reaction Ru(acac)3* → Ru(CH3C(O)CC(CH3)O)(acac)2* + H* on Al-terminated RuAl(100) precovered with 1.9 CH3CH(CH2)CH3 per nm², 1.61 nm² cell, acac: acetylacetonate by r2SCAN+rVV10//rev-vdW-DF2 (remark: the same calculation in rev-vdW-DF2 missed its lab check on clean surfaces' barriers) → energy barrier for the surface reaction from the adsorbed initial state 2.36 eV, change in apparent activation energy relative to the clean surface, both measured from the gas phase -0.15 eV
the reaction Ni(EtCp)* → Ni(cyclo[C(CHCH3)CHCHCHCH])* + H* on Al-terminated NiAl(100) by r2SCAN+rVV10//rev-vdW-DF2 (remark: the same calculation in rev-vdW-DF2 missed its lab check) → energy barrier for the surface reaction from the adsorbed initial state 0.95 eV